DFT results

Calculations on GaCrTaC in P$\bar{3}$m1 with DFT-r2SCAN yield a reflectance (450 nm) of 49 %, a reflectance (550 nm) of 51 %, a reflectance (633 nm) of 51 % and a reflectance (650 nm) of 52 %.

With DFT-r2SCAN, we obtain for Ga$_{2}$Ir$_{3}$Mg$_{3}$ in Immm a reflectance (450 nm) of 47 %, a reflectance (550 nm) of 51 %, a reflectance (633 nm) of 54 % and a reflectance (650 nm) of 56 %.